Relaxed structures from a DFT study of As on Sn's site in free-standing monolayer 1T-SnSe2

They can include metastable forms and reference structures, such as a clean host or a free molecule. Learned potentials proposed many of the starting structures, and made any amorphous part.

A slab (AsSe72Sn35, charge +1), relaxed in HSE06:
108
Lattice="22.9362 0 0 -11.4681 19.8634 0 0 0 19" pbc="T T F"
Se -9.727 17.589 7.559
Se -7.438 17.973 7.737
Se 9.577 1.137 8.036
Se 13.398 1.114 8.042
Se 17.242 1.075 8.037
Se 21.049 1.129 7.967
Se 1.921 1.239 7.975
Se 5.78 1.224 8.031
Se 19.099 4.44 8.018
Se 0.017 4.464 8.023
Se 3.814 17.633 8.042
Se -3.852 17.671 7.994
Se -0.011 17.658 8.015
Se 11.48 4.439 8.105
Se 15.293 4.42 8.075
Se 3.882 4.502 8.055
Se 7.68 4.473 8.103
Se -1.921 7.741 8.079
Se 1.923 7.75 8.099
Se 17.193 7.724 8.106
Se 5.764 7.767 8.136
Se -3.851 11.027 8.103
Se -0.009 11.034 8.092
Se 3.831 11.039 8.135
Se -5.788 14.333 8.107
Se -1.936 14.34 8.059
Se 1.91 14.328 8.079
Se 7.677 17.558 8.146
Se 9.568 7.747 8.167
Se 13.374 7.74 8.161
Se 11.442 11.03 8.23
Se 15.275 11.003 8.169
Se 7.673 11.067 8.195
Se 5.754 14.329 8.175
Se 13.33 14.227 8.293
Se 9.599 14.454 8.326
As 0.109 0.196 9.394
Sn 21.015 3.317 9.512
Sn 7.669 0.041 9.57
Sn 11.482 0.009 9.59
Sn 15.305 -0.001 9.598
Sn 3.852 0.1 9.573
Sn 13.395 3.306 9.639
Sn 17.217 3.29 9.599
Sn 1.962 3.385 9.553
Sn 5.778 3.364 9.645
Sn -0.006 6.635 9.628
Sn 19.115 6.607 9.637
Sn -3.826 13.229 9.641
Sn -0.016 13.242 9.636
Sn -5.659 16.536 9.617
Sn -1.906 16.563 9.583
Sn 1.88 16.555 9.604
Sn 7.71 19.847 9.592
Sn 9.577 3.326 9.655
Sn 7.665 6.634 9.71
Sn 11.481 6.613 9.718
Sn 15.303 6.601 9.681
Sn 3.834 6.65 9.669
Sn -1.918 9.928 9.656
Sn 1.898 9.936 9.674
Sn 5.722 9.928 9.721
Sn 17.203 9.9 9.696
Sn 3.79 13.235 9.693
Sn 15.284 13.175 9.737
Sn 5.644 16.563 9.672
Sn 9.559 9.905 9.773
Sn 13.384 9.905 9.774
Sn 7.598 13.2 9.793
Sn 11.466 13.169 9.847
Sn 13.298 16.494 9.94
Sn 9.265 16.463 10.024
Se 0.011 2.031 11
Se 19.162 2.2 11.13
Se 9.581 18.745 11.149
Se -9.445 18.837 11.122
Se -5.71 18.781 11.093
Se -1.912 18.761 11.133
Se 3.832 2.242 11.159
Se 7.667 2.207 11.197
Se 11.484 2.188 11.19
Se 15.319 2.191 11.176
Se -1.884 5.455 11.164
Se 1.891 5.486 11.196
Se 5.736 5.53 11.244
Se 13.404 5.487 11.244
Se 17.23 5.477 11.202
Se -3.806 8.803 11.229
Se -0.012 8.818 11.222
Se -1.923 12.144 11.21
Se 1.874 12.142 11.235
Se -7.607 15.519 11.209
Se -3.815 15.461 11.186
Se -0.029 15.463 11.174
Se 3.754 15.461 11.226
Se 1.909 18.76 11.153
Se 5.738 18.772 11.173
Se 9.57 5.505 11.264
Se 3.794 8.816 11.259
Se 7.632 8.827 11.302
Se 11.476 8.803 11.325
Se 15.319 8.793 11.284
Se -5.711 12.143 11.258
Se 5.672 12.108 11.306
Se 9.524 12.134 11.368
Se 13.404 12.096 11.387
Se 7.443 15.363 11.441
Se 11.418 15.489 11.393

A slab (AsSe72Sn35, net moment 1 μB), relaxed in HSE06:
108
Lattice="22.9362 0 0 -11.4681 19.8634 0 0 0 19" pbc="T T F"
Se 5.712 1.098 7.933
Se 9.551 1.099 7.936
Se 13.386 1.099 7.936
Se 17.226 1.098 7.938
Se -0.001 4.409 7.943
Se 3.806 4.396 7.935
Se 7.64 4.411 7.929
Se 11.468 4.412 7.928
Se 15.296 4.411 7.929
Se 19.13 4.395 7.937
Se -1.908 7.722 7.944
Se 1.907 7.722 7.945
Se 5.726 7.722 7.937
Se 9.554 7.726 7.929
Se 13.381 7.726 7.928
Se 17.209 7.722 7.936
Se -3.821 11.037 7.944
Se 0 11.034 7.948
Se 3.821 11.037 7.946
Se 7.644 11.044 7.938
Se 11.468 11.042 7.929
Se 15.291 11.044 7.935
Se -1.912 14.347 7.948
Se 1.913 14.346 7.949
Se -5.735 14.352 7.945
Se 5.735 14.351 7.947
Se 9.564 14.37 7.937
Se 13.371 14.369 7.935
Se -7.649 17.658 7.943
Se -3.827 17.654 7.944
Se 0.001 17.654 7.945
Se 3.828 17.654 7.947
Se 7.649 17.659 7.946
Se 1.846 1.066 7.96
Se 21.089 1.066 7.963
Se 11.468 17.732 7.963
Sn 3.796 0 9.499
Sn 7.633 0 9.5
Sn 11.468 0 9.5
Sn 15.303 0 9.501
Sn 19.142 0 9.506
Sn -1.896 3.287 9.505
Sn 1.895 3.287 9.502
Sn 5.727 3.306 9.49
Sn 9.554 3.309 9.49
Sn 13.382 3.309 9.49
Sn 17.209 3.307 9.492
Sn -3.816 6.611 9.5
Sn 0 6.614 9.508
Sn 3.815 6.61 9.501
Sn 7.642 6.62 9.49
Sn 11.468 6.621 9.487
Sn 15.293 6.62 9.49
Sn -5.734 9.932 9.499
Sn -1.912 9.929 9.508
Sn 1.911 9.929 9.509
Sn 5.734 9.932 9.501
Sn 9.556 9.935 9.491
Sn 13.379 9.935 9.489
Sn -3.825 13.244 9.509
Sn 0 13.242 9.511
Sn 3.825 13.243 9.51
Sn -7.651 13.253 9.5
Sn 7.651 13.253 9.503
Sn 11.468 13.251 9.492
Sn -9.569 16.576 9.503
Sn -5.739 16.557 9.509
Sn -1.913 16.555 9.509
Sn 1.914 16.555 9.51
Sn 5.74 16.556 9.512
Sn 9.568 16.577 9.505
As -11.467 19.861 9.499
Se 0.001 2.139 11.046
Se -9.616 18.795 11.043
Se 9.617 18.793 11.047
Se 3.818 2.204 11.057
Se 7.641 2.209 11.054
Se 11.468 2.21 11.054
Se 15.295 2.21 11.056
Se 19.118 2.205 11.061
Se -1.905 5.499 11.067
Se 1.904 5.497 11.066
Se 5.733 5.512 11.054
Se 9.556 5.517 11.05
Se 13.38 5.518 11.05
Se 17.202 5.513 11.055
Se -3.824 8.822 11.063
Se 0 8.823 11.07
Se 3.824 8.821 11.064
Se 7.647 8.827 11.055
Se 11.468 8.829 11.05
Se 15.288 8.827 11.054
Se -5.741 12.141 11.063
Se -1.913 12.138 11.07
Se 1.913 12.138 11.071
Se 5.74 12.141 11.065
Se 9.561 12.142 11.056
Se 13.375 12.142 11.054
Se -7.659 15.465 11.066
Se -3.827 15.452 11.07
Se 0 15.452 11.071
Se 3.827 15.452 11.072
Se 7.659 15.464 11.07
Se 11.468 15.456 11.058
Se -5.756 18.765 11.065
Se -1.917 18.765 11.063
Se 1.917 18.765 11.064
Se 5.755 18.764 11.068

A slab (AsSe72Sn35, charge -1), relaxed in r2SCAN+rVV10:
108
Lattice="22.8928 0 0 -11.4464 19.8258 0 0 0 19" pbc="T T F"
Se 1.902 1.102 7.909
Se 5.709 1.096 7.912
Se 9.543 1.099 7.92
Se 13.361 1.099 7.938
Se 17.184 1.095 7.948
Se 20.978 1.104 7.924
Se -0.005 4.414 7.923
Se 3.799 4.398 7.921
Se 7.63 4.406 7.917
Se 11.452 4.404 7.931
Se 15.268 4.403 7.942
Se 19.088 4.396 7.946
Se -1.904 7.715 7.934
Se 1.899 7.718 7.928
Se 5.72 7.713 7.926
Se 9.539 7.713 7.929
Se 13.36 7.709 7.936
Se 17.173 7.707 7.94
Se -3.813 11.011 7.93
Se 0 11.014 7.935
Se 3.813 11.018 7.935
Se 7.629 11.019 7.933
Se 11.446 11.017 7.929
Se 15.264 11.013 7.929
Se -5.715 14.317 7.914
Se -1.904 14.316 7.925
Se 1.91 14.319 7.938
Se 5.715 14.323 7.938
Se 9.538 14.336 7.935
Se 13.35 14.332 7.923
Se -7.628 17.618 7.903
Se -3.81 17.613 7.909
Se 0.006 17.621 7.928
Se 3.816 17.616 7.94
Se 7.623 17.621 7.932
Se 11.442 17.624 7.917
As 0.001 -0.001 9.492
Sn 3.766 -0.001 9.483
Sn 7.614 0 9.484
Sn 11.447 0 9.502
Sn 15.28 0 9.518
Sn 19.128 0 9.515
Sn -1.881 3.26 9.512
Sn 1.88 3.261 9.497
Sn 5.707 3.295 9.486
Sn 9.533 3.301 9.495
Sn 13.36 3.301 9.513
Sn 17.186 3.295 9.52
Sn -3.806 6.593 9.516
Sn 0 6.59 9.507
Sn 3.806 6.593 9.497
Sn 7.625 6.605 9.497
Sn 11.447 6.608 9.506
Sn 15.268 6.605 9.516
Sn -5.723 9.913 9.508
Sn -1.908 9.906 9.509
Sn 1.908 9.906 9.509
Sn 5.723 9.913 9.506
Sn 9.539 9.919 9.504
Sn 13.354 9.919 9.506
Sn -7.639 13.232 9.494
Sn -3.821 13.22 9.497
Sn 0 13.217 9.508
Sn 3.821 13.22 9.514
Sn 7.639 13.232 9.51
Sn 11.446 13.235 9.501
Sn -5.738 16.53 9.483
Sn -1.913 16.525 9.494
Sn 1.913 16.525 9.512
Sn 5.739 16.531 9.517
Sn -9.562 16.563 9.492
Sn 9.562 16.565 9.508
Se 0.005 2.208 11.085
Se 3.823 2.202 11.067
Se 7.629 2.208 11.063
Se 11.441 2.204 11.078
Se 15.258 2.211 11.094
Se 19.075 2.205 11.097
Se -1.904 5.493 11.083
Se 1.911 5.49 11.071
Se 5.731 5.5 11.069
Se 9.536 5.505 11.073
Se 13.35 5.508 11.086
Se 17.162 5.506 11.094
Se -3.818 8.812 11.085
Se 0.001 8.807 11.083
Se 3.819 8.806 11.078
Se 7.633 8.808 11.077
Se 11.446 8.811 11.079
Se 15.26 8.814 11.084
Se -5.727 12.12 11.073
Se -1.913 12.117 11.078
Se 1.908 12.114 11.084
Se 5.728 12.113 11.084
Se 9.547 12.111 11.081
Se 13.35 12.114 11.076
Se -7.64 15.431 11.06
Se -3.823 15.425 11.065
Se -0.006 15.424 11.078
Se 3.817 15.422 11.089
Se 7.646 15.427 11.083
Se 11.452 15.416 11.079
Se -9.53 18.721 11.07
Se -5.737 18.731 11.053
Se -1.915 18.728 11.066
Se 1.904 18.728 11.085
Se 5.738 18.73 11.088
Se 9.54 18.721 11.088

A slab (AsSe72Sn35, charge -1), relaxed in HSE06:
108
Lattice="22.9362 0 0 -11.4681 19.8634 0 0 0 19" pbc="T T F"
Se 1.91 1.104 7.933
Se 5.721 1.097 7.942
Se 9.553 1.099 7.936
Se 13.38 1.098 7.93
Se 17.216 1.095 7.936
Se 21.021 1.106 7.928
Se 0.002 4.421 7.932
Se 3.809 4.406 7.947
Se 7.639 4.411 7.936
Se 11.466 4.411 7.93
Se 15.295 4.411 7.928
Se 19.129 4.406 7.938
Se -1.903 7.731 7.934
Se 1.907 7.73 7.938
Se 5.728 7.724 7.939
Se 9.552 7.726 7.933
Se 13.381 7.727 7.929
Se 17.208 7.726 7.932
Se -3.819 11.037 7.936
Se 0.001 11.037 7.939
Se 3.82 11.035 7.937
Se 7.642 11.039 7.936
Se 11.467 11.042 7.934
Se 15.293 11.041 7.936
Se -5.727 14.348 7.937
Se -1.91 14.345 7.939
Se 1.91 14.344 7.937
Se 5.727 14.346 7.932
Se 9.558 14.362 7.942
Se 13.379 14.362 7.945
Se -3.821 17.649 7.936
Se 3.821 17.647 7.93
Se -7.64 17.652 7.933
Se -0.001 17.653 7.935
Se 7.641 17.651 7.928
Se 11.469 17.659 7.936
Sn 3.772 -0.001 9.498
Sn 7.628 0 9.498
Sn 11.468 0 9.492
Sn 15.309 -0.001 9.49
Sn 19.167 -0.001 9.496
Sn -1.883 3.264 9.5
Sn 1.882 3.266 9.505
Sn 5.717 3.301 9.499
Sn 9.551 3.307 9.492
Sn 13.385 3.307 9.487
Sn 17.22 3.3 9.49
Sn -3.813 6.606 9.492
Sn 0.001 6.602 9.5
Sn 3.813 6.606 9.501
Sn 7.639 6.618 9.495
Sn 11.468 6.621 9.488
Sn 15.297 6.617 9.487
Sn -5.733 9.931 9.493
Sn -1.91 9.925 9.497
Sn 1.912 9.925 9.499
Sn 5.733 9.932 9.496
Sn 9.556 9.938 9.493
Sn 13.379 9.938 9.491
Sn -3.827 13.245 9.499
Sn 0.001 13.242 9.498
Sn 3.828 13.245 9.496
Sn -7.653 13.257 9.499
Sn 7.653 13.257 9.495
Sn 11.467 13.261 9.498
Sn -9.58 16.597 9.504
Sn -5.749 16.562 9.499
Sn -1.917 16.556 9.498
Sn 1.917 16.555 9.494
Sn 5.75 16.561 9.494
Sn 9.579 16.598 9.502
As -11.465 19.859 9.492
Se 15.288 2.214 11.05
Se 13.378 5.518 11.046
Se 11.468 8.826 11.049
Se 15.289 8.826 11.05
Se 5.743 18.766 11.048
Se 0 2.222 11.072
Se 3.829 2.208 11.067
Se 7.649 2.215 11.058
Se 11.47 2.21 11.05
Se 19.106 2.21 11.061
Se -1.914 5.507 11.052
Se 1.913 5.508 11.058
Se 5.743 5.516 11.061
Se 9.559 5.518 11.051
Se 17.193 5.515 11.051
Se -3.826 8.824 11.053
Se 0 8.825 11.059
Se 3.826 8.827 11.058
Se 7.648 8.828 11.055
Se -5.737 12.136 11.056
Se -1.913 12.137 11.057
Se 1.915 12.138 11.057
Se 5.737 12.138 11.054
Se 9.561 12.132 11.057
Se 13.374 12.131 11.058
Se 11.467 15.443 11.067
Se -7.655 15.454 11.057
Se -3.825 15.451 11.059
Se 0.001 15.452 11.056
Se 3.826 15.452 11.054
Se 7.653 15.453 11.053
Se -9.549 18.756 11.068
Se -5.744 18.766 11.054
Se -1.911 18.764 11.055
Se 1.914 18.764 11.05
Se 9.547 18.753 11.068

A slab (AsSe72Sn35, charge -2, net moment 1 μB), relaxed in r2SCAN+rVV10:
108
Lattice="22.8928 0 0 -11.4464 19.8258 0 0 0 19" pbc="T T F"
Se 1.904 1.093 7.911
Se 5.711 1.092 7.923
Se 9.536 1.086 7.924
Se 13.359 1.096 7.931
Se 17.182 1.085 7.934
Se 20.984 1.101 7.917
Se -0.008 4.414 7.916
Se 3.808 4.403 7.922
Se 7.618 4.409 7.917
Se 11.457 4.411 7.922
Se 15.257 4.408 7.925
Se 19.097 4.402 7.93
Se -1.905 7.706 7.923
Se 1.902 7.716 7.923
Se 5.716 7.701 7.921
Se 9.538 7.713 7.923
Se 13.355 7.701 7.923
Se 17.175 7.711 7.928
Se -3.823 11.021 7.928
Se 0.009 11.024 7.931
Se 3.804 11.023 7.929
Se 7.638 11.028 7.928
Se 11.437 11.025 7.925
Se 15.272 11.025 7.928
Se -5.718 14.311 7.925
Se -1.905 14.318 7.934
Se 1.906 14.309 7.935
Se 5.718 14.323 7.933
Se 9.538 14.327 7.933
Se 13.354 14.334 7.931
Se -7.634 17.622 7.916
Se -3.806 17.621 7.924
Se -0.008 17.625 7.93
Se 3.823 17.622 7.932
Se 7.619 17.623 7.926
Se 11.45 17.628 7.919
As 0.002 -0.002 9.495
Sn 3.765 -0.001 9.494
Sn 7.613 0 9.498
Sn 11.446 0 9.504
Sn 15.28 0 9.508
Sn 19.13 0 9.506
Sn -1.882 3.26 9.501
Sn 1.881 3.26 9.496
Sn 5.707 3.295 9.492
Sn 9.533 3.302 9.496
Sn 13.359 3.301 9.501
Sn 17.185 3.296 9.503
Sn -3.806 6.594 9.502
Sn 0 6.591 9.5
Sn 3.806 6.594 9.496
Sn 7.625 6.606 9.495
Sn 11.446 6.609 9.497
Sn 15.267 6.606 9.501
Sn -5.723 9.913 9.503
Sn -1.907 9.907 9.505
Sn 1.908 9.906 9.505
Sn 5.723 9.913 9.502
Sn 9.538 9.92 9.5
Sn 13.354 9.919 9.501
Sn -7.639 13.232 9.503
Sn -3.82 13.22 9.506
Sn 0.001 13.217 9.51
Sn 3.822 13.221 9.511
Sn 7.639 13.232 9.507
Sn 11.447 13.235 9.503
Sn -5.738 16.53 9.501
Sn -1.913 16.525 9.506
Sn 1.914 16.524 9.512
Sn 5.739 16.531 9.511
Sn -9.563 16.565 9.5
Sn 9.563 16.566 9.506
Se -0.003 2.202 11.082
Se 3.826 2.202 11.075
Se 7.622 2.204 11.073
Se 11.454 2.201 11.078
Se 15.254 2.205 11.082
Se 19.082 2.203 11.086
Se -1.907 5.492 11.072
Se 1.91 5.5 11.069
Se 5.728 5.503 11.07
Se 9.54 5.518 11.071
Se 13.351 5.509 11.074
Se 17.166 5.514 11.08
Se -3.825 8.801 11.079
Se 0.01 8.8 11.08
Se 3.809 8.798 11.076
Se 7.642 8.804 11.076
Se 11.437 8.803 11.075
Se 15.27 8.806 11.079
Se -5.729 12.116 11.078
Se -1.908 12.125 11.084
Se 1.909 12.113 11.083
Se 5.731 12.125 11.083
Se 9.544 12.111 11.081
Se 13.351 12.121 11.081
Se -7.651 15.424 11.074
Se -3.812 15.418 11.082
Se -0.01 15.415 11.086
Se 3.83 15.417 11.089
Se 7.639 15.422 11.081
Se 11.455 15.413 11.085
Se -9.538 18.726 11.079
Se -5.737 18.741 11.07
Se -1.913 18.73 11.077
Se 1.911 18.74 11.083
Se 5.738 18.734 11.08
Se 9.542 18.731 11.088

A slab (AsSe72Sn35, net moment 1 μB), relaxed in HSE06:
108
Lattice="22.9362 0 0 -11.4681 19.8634 0 0 0 19" pbc="T T F"
Se -9.78 17.601 7.573
Se -7.475 17.944 7.725
Se 9.568 1.131 7.993
Se 13.416 1.112 8.013
Se 17.24 1.081 8.032
Se 21.055 1.13 7.966
Se 1.912 1.236 7.955
Se 5.778 1.207 7.99
Se 19.103 4.442 8.014
Se 0.011 4.457 8.005
Se 3.869 4.501 8.008
Se 7.683 4.46 8.04
Se -0.008 17.644 7.992
Se 3.821 17.636 8.028
Se -3.865 17.661 7.978
Se 11.487 4.438 8.057
Se 15.306 4.412 8.053
Se -1.933 7.747 8.07
Se 13.375 7.749 8.129
Se 17.21 7.729 8.098
Se 1.925 7.754 8.064
Se 5.752 7.773 8.077
Se 9.587 7.752 8.11
Se -3.848 11.02 8.102
Se -0.015 11.039 8.076
Se 3.832 11.034 8.093
Se -5.796 14.33 8.109
Se -1.927 14.339 8.051
Se 1.899 14.335 8.057
Se 5.772 14.341 8.15
Se 7.694 17.558 8.145
Se 11.459 11.032 8.204
Se 15.284 11.008 8.166
Se 7.675 11.077 8.151
Se 13.355 14.235 8.294
Se 9.599 14.462 8.314
As 0.109 0.195 9.387
Sn 7.665 0.039 9.534
Sn 3.845 0.093 9.549
Sn -1.918 3.321 9.51
Sn 1.962 3.387 9.526
Sn 11.482 0.009 9.557
Sn 15.307 0.001 9.583
Sn 9.577 3.326 9.598
Sn 13.397 3.306 9.605
Sn 17.219 3.291 9.592
Sn 5.776 3.363 9.588
Sn -0.002 6.64 9.61
Sn 7.666 6.637 9.645
Sn 19.118 6.609 9.634
Sn 3.837 6.653 9.619
Sn 1.903 9.94 9.643
Sn -3.823 13.23 9.646
Sn -0.012 13.244 9.624
Sn -5.661 16.533 9.618
Sn -1.905 16.562 9.569
Sn 1.884 16.556 9.586
Sn 7.714 19.846 9.6
Sn 11.482 6.614 9.668
Sn 15.304 6.603 9.661
Sn -1.914 9.932 9.651
Sn 5.726 9.931 9.669
Sn 9.56 9.907 9.728
Sn 17.207 9.901 9.697
Sn 3.796 13.237 9.664
Sn 15.289 13.173 9.744
Sn 5.65 16.563 9.662
Sn 13.386 9.905 9.754
Sn 7.605 13.201 9.764
Sn 11.468 13.168 9.839
Sn 13.294 16.487 9.946
Sn 9.275 16.465 10.025
Se 0.021 2.038 10.988
Se 7.667 2.212 11.145
Se 11.474 2.201 11.149
Se 19.163 2.211 11.13
Se 3.836 2.256 11.122
Se -9.449 18.836 11.117
Se -5.707 18.79 11.073
Se -1.925 18.767 11.105
Se 1.913 18.761 11.132
Se 15.313 2.192 11.158
Se -1.886 5.46 11.159
Se 1.912 5.491 11.165
Se 5.731 5.529 11.186
Se 9.575 5.5 11.206
Se 13.385 5.486 11.21
Se 17.237 5.476 11.193
Se -3.8 8.801 11.228
Se -0.003 8.832 11.205
Se 3.806 8.813 11.214
Se 7.628 8.831 11.249
Se -1.903 12.144 11.208
Se 1.87 12.14 11.213
Se -7.603 15.515 11.216
Se -3.812 15.481 11.187
Se -0.024 15.466 11.159
Se 3.753 15.471 11.208
Se 9.603 18.746 11.156
Se 5.726 18.771 11.169
Se 11.473 8.794 11.285
Se 15.314 8.799 11.273
Se -5.718 12.14 11.267
Se 5.688 12.099 11.27
Se 9.503 12.119 11.344
Se 13.413 12.086 11.381
Se 7.447 15.358 11.427
Se 11.413 15.488 11.402

A slab (AsSe72Sn35, charge +1), relaxed in rev-vdW-DF2:
108
Lattice="23.0873 0 0 -11.5437 19.9942 0 0 0 19" pbc="T T F"
Se 1.803 1.044 7.937
Se 21.282 1.043 7.943
Se 5.739 1.11 7.881
Se 9.612 1.107 7.893
Se 13.479 1.107 7.899
Se 17.349 1.11 7.892
Se -0.002 4.426 7.914
Se 3.828 4.417 7.885
Se 7.692 4.441 7.881
Se 11.545 4.442 7.886
Se 15.397 4.44 7.89
Se 19.257 4.414 7.893
Se -1.921 7.763 7.915
Se 1.92 7.764 7.914
Se 5.763 7.77 7.895
Se 9.62 7.776 7.884
Se 13.47 7.775 7.886
Se 17.324 7.768 7.899
Se -3.846 11.107 7.91
Se 0 11.103 7.915
Se 3.846 11.109 7.911
Se 7.696 11.118 7.894
Se 11.544 11.111 7.881
Se 15.391 11.116 7.893
Se -5.78 14.448 7.906
Se -1.927 14.442 7.911
Se 1.928 14.443 7.915
Se 5.779 14.45 7.913
Se 9.633 14.47 7.884
Se 13.452 14.47 7.881
Se -7.712 17.782 7.905
Se -3.858 17.776 7.906
Se 0.002 17.772 7.91
Se 3.86 17.777 7.915
Se 7.71 17.783 7.914
Se 11.542 17.911 7.937
As 0 -0.001 9.498
Sn 3.844 0.001 9.493
Sn 7.69 0 9.496
Sn 11.544 0 9.501
Sn 15.397 0 9.505
Sn 19.243 0 9.504
Sn -1.922 3.329 9.505
Sn 1.922 3.329 9.499
Sn 5.775 3.335 9.477
Sn 9.621 3.333 9.484
Sn 13.466 3.333 9.49
Sn 17.312 3.335 9.489
Sn -3.845 6.66 9.505
Sn 0 6.669 9.521
Sn 3.845 6.66 9.501
Sn 7.697 6.666 9.484
Sn 11.544 6.665 9.486
Sn 15.391 6.666 9.49
Sn -5.772 9.997 9.501
Sn -1.924 9.998 9.517
Sn 1.924 9.998 9.517
Sn 5.772 9.997 9.501
Sn 9.619 9.996 9.484
Sn 13.468 9.996 9.484
Sn -7.698 13.334 9.495
Sn -3.847 13.329 9.512
Sn 0 13.329 9.516
Sn 3.847 13.328 9.517
Sn 7.698 13.334 9.499
Sn 11.544 13.325 9.476
Sn -9.622 16.665 9.494
Sn -5.768 16.66 9.51
Sn -1.923 16.662 9.511
Sn 1.922 16.662 9.517
Sn 5.768 16.66 9.521
Sn 9.621 16.665 9.498
Se 0.002 2.082 11.06
Se 3.833 2.211 11.083
Se 7.683 2.218 11.085
Se 11.542 2.223 11.092
Se 15.403 2.218 11.095
Se 19.256 2.212 11.093
Se -1.908 5.524 11.118
Se 1.91 5.523 11.114
Se 5.764 5.544 11.087
Se 17.324 5.546 11.095
Se 9.615 5.552 11.086
Se 13.47 5.552 11.091
Se -3.847 8.877 11.108
Se 0 8.881 11.119
Se 3.847 8.876 11.107
Se 7.698 8.885 11.09
Se 11.543 8.892 11.086
Se 15.39 8.887 11.092
Se -5.781 12.227 11.103
Se -1.926 12.22 11.115
Se 1.924 12.219 11.117
Se 5.781 12.225 11.106
Se 9.625 12.231 11.086
Se 13.464 12.232 11.085
Se -7.714 15.58 11.107
Se -3.854 15.554 11.111
Se -0.002 15.552 11.115
Se 3.852 15.553 11.119
Se 7.715 15.578 11.113
Se 11.545 15.57 11.083
Se -5.806 18.884 11.107
Se -1.935 18.887 11.103
Se 1.932 18.887 11.108
Se 5.806 18.884 11.117
Se -9.737 18.952 11.054
Se 9.74 18.951 11.059

A slab (AsSe72Sn35, net moment 1 μB), relaxed in rev-vdW-DF2:
108
Lattice="23.0873 0 0 -11.5437 19.9942 0 0 0 19" pbc="T T F"
Se 1.869 1.077 7.918
Se 5.751 1.105 7.904
Se 9.611 1.104 7.903
Se 13.47 1.104 7.893
Se 17.338 1.105 7.884
Se 21.223 1.077 7.91
Se 0.002 4.441 7.899
Se 3.834 4.426 7.9
Se 7.689 4.439 7.894
Se 11.54 4.439 7.885
Se 15.394 4.441 7.88
Se 19.257 4.426 7.886
Se -1.918 7.775 7.905
Se 1.921 7.774 7.909
Se 5.764 7.772 7.9
Se 9.616 7.777 7.887
Se 13.469 7.779 7.883
Se 17.323 7.776 7.892
Se -3.844 11.112 7.912
Se -0.001 11.109 7.916
Se 3.844 11.109 7.91
Se 7.693 11.115 7.896
Se 11.544 11.114 7.888
Se 15.394 11.119 7.899
Se -5.771 14.448 7.917
Se -1.926 14.442 7.921
Se 1.922 14.44 7.915
Se 5.77 14.443 7.904
Se 9.628 14.462 7.892
Se 13.462 14.464 7.899
Se -7.697 17.774 7.913
Se -3.852 17.77 7.918
Se -0.003 17.769 7.912
Se 3.85 17.769 7.902
Se 7.699 17.773 7.894
Se 11.546 17.842 7.917
Sn 3.822 0.001 9.507
Sn 7.684 0 9.511
Sn 11.544 0 9.502
Sn 15.404 0 9.492
Sn 19.267 0 9.49
Sn -1.909 3.308 9.494
Sn 1.909 3.31 9.5
Sn 5.765 3.329 9.497
Sn 9.617 3.331 9.492
Sn 13.47 3.331 9.482
Sn 17.321 3.329 9.477
Sn -3.841 6.654 9.493
Sn 0 6.657 9.507
Sn 3.841 6.655 9.505
Sn 7.693 6.663 9.491
Sn 11.544 6.665 9.481
Sn 15.394 6.664 9.482
Sn -5.771 9.997 9.5
Sn -1.924 9.994 9.513
Sn 1.924 9.994 9.514
Sn 5.771 9.997 9.501
Sn 9.619 10 9.487
Sn 13.468 10 9.487
Sn -7.701 13.341 9.507
Sn -3.85 13.331 9.519
Sn 0 13.33 9.52
Sn 3.85 13.331 9.511
Sn 7.701 13.34 9.498
Sn 11.543 13.336 9.49
Sn -9.632 16.684 9.505
Sn -5.777 16.667 9.521
Sn -1.926 16.664 9.52
Sn 1.926 16.664 9.511
Sn 5.777 16.665 9.502
Sn 9.629 16.685 9.495
As -11.542 19.992 9.491
Se -0.001 2.159 11.077
Se 3.843 2.22 11.1
Se 7.692 2.226 11.099
Se 11.547 2.226 11.091
Se 15.398 2.225 11.083
Se 19.241 2.219 11.084
Se -1.918 5.531 11.098
Se 1.916 5.532 11.105
Se 17.315 5.547 11.083
Se 5.773 5.55 11.097
Se 9.621 5.555 11.087
Se 13.469 5.553 11.08
Se -3.85 8.875 11.101
Se -0.001 8.878 11.111
Se 3.85 8.88 11.105
Se 7.699 8.886 11.092
Se 11.544 8.887 11.084
Se 15.388 8.883 11.088
Se -5.78 12.219 11.108
Se -1.926 12.215 11.117
Se 1.928 12.218 11.115
Se 5.78 12.222 11.102
Se 9.624 12.221 11.091
Se 13.461 12.22 11.093
Se -7.714 15.569 11.113
Se -3.853 15.553 11.12
Se 0.003 15.555 11.117
Se 3.855 15.556 11.108
Se 7.709 15.568 11.099
Se 11.54 15.557 11.093
Se -9.68 18.918 11.083
Se -5.796 18.889 11.115
Se -1.927 18.89 11.11
Se 1.933 18.89 11.1
Se 5.795 18.889 11.094
Se 9.673 18.916 11.074
